Calculated properties

| formula | symmetry | functional | remark | energy relative to the composition-weighted average of Y2Ni2Si and Y2Pd2Si in their Immm forms [meV per atom] |
|---|---|---|---|---|
| Y2NiPdSi | Cm | LAK | doubtful: it includes the strain energy of another functional's geometry | 0.137 |